DFT results

Q: What does r2SCAN give for B on N's site in ScAl7N8 (Cm) (an ordered alloy, on the 2a site with 4 Al neighbours at a mean 1.94 Å)?
A: The Bader charge on B for defect charge state q = +6 is 2.24 e, the Bader charge on B for defect charge state q = +5 is 2.23 e and the Bader charge on B for defect charge state q = +4 is 2.18 e.

Q: What does r2SCAN give for a B dopant on a Se site (B<sub>Se</sub>) in ordered Mg<sub>0.125</sub>Zn<sub>0.875</sub>Se (F-43m) (ordered alloy, 16e site, 4 Zn neighbours at a mean 2.47 Å)?
A: The Bader charge on B for defect charge state q = +3 is 0.46 e, the Bader charge on B for defect charge state q = 0 is -0.41 e and the Bader charge on B for defect charge state q = -2 is -0.67 e.

Q: What does r2SCAN+rVV10 give for a neutral B atom on Al's site in clean AlAs(110) surface (surface supercell of 1.36 nm²)?
A: The Bader charge of B in the topmost layer is 0.16 e, the Bader charge of the B atom in the second atomic layer is 0.26 e, the third-layer B Bader charge is 0.27 e, the net Bader charge on the B atom, fourth atomic layer is 0.28 e and the B Bader charge, sixth atomic layer is 0.28 e.

Task: estimate the r2SCAN result for a B dopant on a S site (B<sub>S</sub>) in zinc-blende ZnS (remark: this charge state isn't settled).
Answer: Bader charge on B for defect charge state q = +3 0.94 e, Bader charge on B for defect charge state q = 0 -0.60 e, Bader charge on B for defect charge state q = -1 -0.67 e and Bader charge on B for defect charge state q = -2 -0.70 e